Calculated properties

Crystal, Space group, Case, Functional, Remark, Result
MgHf2TiN4, P-6m2, (10-10) surface, r²SCAN, -, surface formation energy 1.9 J/m2
Se2S(110) slab, C2, -, r²SCAN, -, surface formation energy 0.1 J/m2
ScTlSiS4, P2_1, -, r²SCAN, -, B0 31 GPa
PaHoO4, I4_1/amd, "U: 5, valence: 3, element: Ho", "r2SCAN+U, with Ho³⁺ and U = 5 eV", with that U on Ho alone, "Eg (r2SCAN+U, 4f electrons included) 3.03 eV"
LiAsTeO6, P-31c, -, r²SCAN, -, average volume per atom 11 Å3/atom
Nb4O9(O2), C2, -, r²SCAN, -, formation energy -2.6 eV per atom
BaCu, P63/mmc, -, r²SCAN, -, ρ 4.65 g/cm^3; cohesive energy Ec 3.01 eV per atom; N(EF) 0.53 per eV per atom
V3Sc2Na3O12, Ia-3d, -, r²SCAN, -, formation energy -2.9 eV per atom